At the PBEsol on HSE06 geometries level, nickel substituting for magnesium in B1 MgO (charge +1, spin 1/2, about D4h symmetry, nucleus: Mg with 6 O at 2.08 to 2.11 Å, 4.23 Å from the atom with the most spin, mean of 2 alike) (remark: the isotropic part lacks core polarization) shows an isotropic HFCC of magnesium-25 of -2.82 MHz and a ²⁵Mg axial hyperfine parameter b (A∥ = a + 2b) of -0.40 MHz.